Simulation summary

Task: estimate the r2SCAN result for Co<sub>6</sub>RhPt in Fm-3m, #225.
Answer: G 102 GPa and Young's modulus E 263 GPa

Task: estimate the r2SCAN result for the (3 1 0) surface of Cs<sub>2</sub>AuBi in Cmcm, #63.
Answer: γ<sub>surf</sub> 0.20 J/m^2

Task: estimate the r2SCAN+U result for CaCr<sub>3</sub>O<sub>4</sub> in Pm-3n, #223.
Answer: ρ<sub>calc</sub> 4.73 g/cm^3 and decomposition energy ΔE<sub>d</sub> (compound minus competing phases) 109 meV per atom

Task: estimate the HSE06 result for Cd<sub>7</sub>CoCr<sub>22</sub>S<sub>40</sub> in C2, #5.
Answer: calculated E<sub>gap</sub> 1.50 eV